Relaxed structures from a DFT study of the aqueous equilibrium [Ag(C2H3N3)(H2O)2]⁺ + C2H3N3 ⇌ [Ag(C2H3N3)2]⁺ + 2 H2O; ligand, in any protonation state: 1,2,4-triazole

They can include metastable forms and fragments. Learned potentials proposed many of the starting structures.

A dissolved species (1 Ag, 4 C, 6 H and 6 N atoms, charge +1, singlet), relaxed in B3LYP-D4 in a continuum of water:
17
pbc="F F F"
Ag 0.013 -0.022 0.037
C -2.826 -0.606 1.234
N -1.923 -0.827 0.23
C -2.545 -1.667 -0.599
N -3.755 -1.923 -0.101
N -3.954 -1.262 1.059
H -2.634 0.043 2.087
H -2.157 -2.085 -1.526
C 2.32 2.057 -0.042
N 1.95 0.78 -0.152
C 3.113 0.108 -0.416
N 4.16 0.904 -0.472
N 3.638 2.126 -0.233
H 1.68 2.913 0.167
H 3.167 -0.969 -0.565
H 4.229 2.959 -0.215
H -4.477 -2.529 -0.495

A dissolved species (1 Ag, 4 C, 8 H, 6 N and 1 O atoms, charge +1, singlet), relaxed in B3LYP-D4 in a continuum of water:
20
pbc="F F F"
Ag 0.239 0.01 -0.382
C -1.467 -1.663 -2.443
N -1.344 -1.151 -1.181
C -2.455 -1.542 -0.554
N -3.192 -2.25 -1.412
N -2.585 -2.34 -2.615
H -0.722 -1.528 -3.225
H -2.736 -1.333 0.477
C 2.126 1.624 1.495
N 1.888 1.175 0.261
C 2.938 1.642 -0.481
N 3.794 2.347 0.231
N 3.263 2.323 1.472
H 1.516 1.464 2.381
H 3.056 1.453 -1.546
O -0.969 0.066 2.262
H -4.097 -2.689 -1.243
H 3.72 2.797 2.252
H -1.172 -0.882 2.28
H -1.798 0.477 1.969

A dissolved species (1 Ag, 4 C, 6 H and 6 N atoms, charge +1, singlet), relaxed in B3LYP-D4 in a continuum of water:
17
pbc="F F F"
Ag -0.072 0.082 -0.069
C -2.805 1.003 -1.301
N -1.454 1.197 -1.198
C -1.206 2.25 -1.979
N -2.361 2.652 -2.513
N -3.386 1.877 -2.097
H -3.344 0.213 -0.782
H -0.242 2.72 -2.165
C 1.097 -2.09 1.813
N 2.276 -2.477 2.344
C 3.211 -1.606 1.872
N 2.647 -0.72 1.087
N 1.31 -1.032 1.054
H 0.141 -2.578 1.99
H 4.269 -1.657 2.124
H -2.514 3.432 -3.154
H 2.431 -3.266 2.973

A dissolved species with 12 outer waters (1 Ag, 4 C, 32 H, 6 N and 13 O atoms, charge +1, singlet), relaxed in B3LYP-D4 in a continuum of water:
56
pbc="F F F"
Ag 0.484 0.787 -1.241
C -1.058 -1.048 -3.339
N -0.999 -0.444 -2.118
C -2.075 -0.903 -1.469
N -2.736 -1.737 -2.266
N -2.105 -1.842 -3.456
H -0.326 -0.898 -4.13
H -2.375 -0.659 -0.452
C 2.231 2.213 0.894
N 1.966 2.049 -0.408
C 2.853 2.868 -1.04
N 3.633 3.51 -0.193
N 3.227 3.085 1.023
H 1.729 1.724 1.726
H 2.915 2.982 -2.12
O 0.091 -0.558 1.272
H -3.603 -2.293 -2.039
H 3.685 3.443 1.904
H 0.579 -1.368 1.065
H -0.857 -0.839 1.365
O -2.528 -1.094 1.756
H -2.92 -1.966 1.515
H -2.491 -1.056 2.738
O -7.347 -2.092 -1.599
H -7.364 -1.269 -2.114
H -7.638 -1.828 -0.711
O -3.173 -3.754 -5.22
H -2.737 -3.066 -4.657
H -2.444 -4.254 -5.618
O 7.945 4.289 0.809
H 7.165 4.645 0.31
H 8.399 3.703 0.186
O -2.094 -0.678 4.481
H -1.964 -1.481 5.009
H -1.186 -0.31 4.346
O -4.646 -5.222 -3.431
H -5.476 -5.476 -3.862
H -4.13 -4.737 -4.125
O 0.358 0.418 3.813
H 1.132 0.036 4.253
H 0.38 0.056 2.891
O -3.67 -3.496 0.948
H -4.103 -3.459 0.061
H -3.024 -4.215 0.88
O 7.029 3.085 3.072
H 7.032 2.125 2.935
H 7.388 3.469 2.231
O -4.855 -3.27 -1.539
H -4.868 -4.016 -2.192
H -5.746 -2.848 -1.57
O 4.504 4.072 3.215
H 5.421 3.688 3.217
H 4.117 3.825 4.068
O 5.778 5.285 -0.521
H 5.499 6.137 -0.151
H 4.997 4.685 -0.404

A dissolved species with 12 outer waters (1 Ag, 4 C, 30 H, 6 N and 12 O atoms, charge +1, singlet), relaxed in B3LYP-D4 in a continuum of water:
53
pbc="F F F"
Ag 0.812 0.279 0.425
C -1.864 -0.166 1.988
N -1.143 -0.371 0.849
C -1.96 -1.081 0.061
N -3.106 -1.286 0.703
N -3.062 -0.713 1.924
H -1.497 0.384 2.853
H -1.745 -1.443 -0.943
C 3.166 2.134 -0.406
N 2.771 0.923 0.007
C 3.925 0.202 0.099
N 4.985 0.91 -0.234
N 4.488 2.126 -0.55
H 2.531 2.996 -0.598
H 3.97 -0.84 0.412
H 5.124 2.907 -0.854
H -3.969 -1.808 0.373
O 6.099 4.187 -4.156
H 6.043 4.207 -3.171
H 5.286 3.748 -4.448
O -5.282 -2.615 -0.157
H -5.508 -3.386 0.425
H -6.088 -2.037 -0.182
O -5.797 -4.705 1.504
H -5.851 -4.313 2.413
H -6.659 -5.121 1.355
O -7.479 -1.004 -0.173
H -7.393 -0.293 -0.826
H -7.48 -0.548 0.708
O -4.001 -3.106 -2.565
H -3.537 -3.95 -2.458
H -4.48 -2.976 -1.713
O -5.256 -0.89 3.614
H -4.443 -0.798 3.047
H -5.053 -0.425 4.441
O -7.468 0.106 2.322
H -6.659 -0.204 2.8
H -7.406 1.074 2.323
O 6.236 4.059 -1.394
H 7.142 3.632 -1.364
H 6.3 4.87 -0.866
O 7.752 0.382 -0.357
H 6.771 0.512 -0.319
H 7.881 -0.398 -0.919
O -5.889 -3.539 3.969
H -5.239 -3.922 4.578
H -5.63 -2.589 3.879
O 8.571 2.759 -1.51
H 8.336 1.875 -1.137
H 8.589 2.637 -2.488
O 8.405 2.668 -4.292
H 7.55 3.162 -4.341
H 8.21 1.789 -4.651

A dissolved species with 12 outer waters (1 Ag, 4 C, 34 H, 6 N and 14 O atoms, charge +1, singlet), relaxed in B3LYP-D4 in a continuum of water:
59
pbc="F F F"
Ag -0.463 -0.699 -2.478
C -2.636 -2.107 -4.295
N -2.196 -1.762 -3.051
C -3.12 -2.256 -2.22
N -4.06 -2.861 -2.941
N -3.77 -2.778 -4.259
H -2.113 -1.859 -5.217
H -3.123 -2.184 -1.135
C 2.291 -0.105 -1.179
N 1.243 0.38 -1.856
C 1.459 1.725 -1.894
N 2.576 2.069 -1.284
N 3.088 0.902 -0.837
H 2.48 -1.147 -0.934
H 0.789 2.437 -2.371
O -1.635 0.924 0.103
H -4.93 -3.356 -2.64
H 3.99 0.873 -0.279
H -1.389 -0.026 0.22
H -2.489 1.021 0.551
O -0.587 -1.599 0.376
H -1.043 -2.306 0.856
H 0.192 -1.364 0.936
O -6.414 -4.315 -2.711
H -7.214 -3.828 -2.46
H -6.436 -4.362 -3.697
O 1.277 4.412 1.504
H 2.056 4.511 0.905
H 0.598 4.996 1.134
O 5.326 0.822 0.671
H 5.43 1.737 1.026
H 4.978 0.275 1.418
O -2.14 -0.709 3.346
H -2.038 -0.789 2.384
H -1.887 0.228 3.545
O 0.409 1.82 1.728
H 0.731 2.74 1.562
H -0.301 1.633 1.07
O 3.491 4.402 -0.128
H 3.666 5.114 -0.762
H 3.205 3.614 -0.665
O -1.197 1.789 3.934
H -1.827 2.52 3.842
H -0.584 1.878 3.159
O 4.164 -0.747 2.603
H 4.448 -1.671 2.538
H 3.201 -0.757 2.367
O 1.483 -0.704 2.007
H 1.205 0.241 1.946
H 1.091 -1.041 2.85
O -5.957 -4.171 -5.456
H -5.119 -3.697 -5.246
H -5.681 -5 -5.877
O 0.256 -1.697 4.265
H 0.261 -2.666 4.28
H -0.659 -1.445 3.985
O 5.537 3.464 1.463
H 5.272 3.617 2.382
H 4.817 3.865 0.918
